First-principles data

PBEsol gives vacancy-ordered double perovskite Cs2SnBr6 (remark: doubtful) a static dielectric constant of 6.8. r²SCAN gives KAlSeTe (I2_12_12_1) (+3.6% strain along the [010] axis, no transverse cell relaxation) a static dielectric constant of 9.7. PBEsol predicts that AlPS2Te2 (P1) (remark: doubtful) has a static dielectric constant of 14.7. PBEsol gives TlPN2 (Fd-3m) (remark: doubtful) a static dielectric constant of 74.2.